DFT results

1. monoclinic MgZnHgO3 [P2/m]: r2SCAN lattice constant a 5.398 Å, lattice constant b 3.122 Å, lattice constant c 8.668 Å, density 7.864 g/cm³, mean distance to the nearest neighbour 2.045 Å, β of the conventional cell 102.0 °
2. Y2MnZnC [P4/mmm]: PBEsol lattice constant a 4.899 Å, lattice constant c 3.698 Å, density 5.804 g/cm³, mean distance to the nearest neighbour 2.333 Å, mean distance from Mn to its 2 nearest neighbours 1.849 Å
3. orthorhombic InGa3P3As [Amm2], +0.5% uniaxial deformation along [001]: HSE06 lattice constant a 3.970 Å, lattice constant b 7.951 Å, lattice constant c 11.33 Å, density 4.569 g/cm³, mean distance to the nearest neighbour 2.398 Å, shortest distance from As to its first shell of neighbours 2.471 Å
4. monoclinic PbS [P2_1/m], at p = 3 GPa: r2SCAN lattice constant a 5.749 Å, lattice constant b 3.925 Å, lattice constant c 9.700 Å, density 7.263 g/cm³, mean distance to the nearest neighbour 2.711 Å, shortest distance from S to its first shell of neighbours 2.682 Å; vs experiment: PbS (cubic, Fm-3m) at ambient pressure: density 7.5 g/cm³